Computed values

1. monoclinic K₃Er₂RhS₆ (space group C2/m): r2SCAN meta-GGA calculated density 4.40 g/cm³, ΔE vs. competing phases 77 meV per atom